{"compound": "γ-molybdenum monocarbide", "space_group": "No. 187", "method": "r²SCANh", "volume per atom [Å3/atom]": 10.2}